{"compound": "strontium yttrium silver sulfide (SrYAgS3)", "space_group": "Cmcm", "method": "HSE06", "calculated minimum direct band gap [eV]": 2.87}
{"compound": "NbSe2I2", "space_group": "C2/m", "method": "HSE06", "calculated minimum direct band gap [eV]": 1.88}
{"compound": "BaLu2Te4", "space_group": "Pnma", "method": "HSE06", "calculated minimum direct band gap [eV]": 1.40}
{"compound": "chalcopyrite NaPN2", "method": "r2SCAN", "calculated minimum direct band gap [eV]": 5.45}
{"compound": "wurtzite zinc(II) oxide", "method": "HSE06", "calculated minimum direct band gap [eV]": 2.53, "experiment": "band gap = 3.37 eV (wurtzite)"}
{"compound": "CaUO4 (calcium uranate)", "space_group": "R-3m", "method": "HSE06", "calculated minimum direct band gap [eV]": 4.22, "bandgap calculated with spin–orbit coupling (SOC) [eV]": 3.70, "density [g/cm3]": 7.52, "decomposition energy (negative if stable) [meV/atom]": -69, "experiment": "density = 7.45 g/cm³"}
{"compound": "potassium tin sulfide (K2Sn2S5)", "space_group": "C2/c", "method": "HSE06", "calculated minimum direct band gap [eV]": 2.62}
{"compound": "bismuth rhodium sulfide (BiRhS)", "space_group": "P213", "method": "HSE06+D3", "calculated minimum direct band gap [eV]": 1.37, "density [g/cm3]": 10.30, "decomposition energy (negative if stable) [meV/atom]": -96, "experiment": "density = 9.88 g/cm³ (pyrite-type derivative, 298 K, X-ray density)"}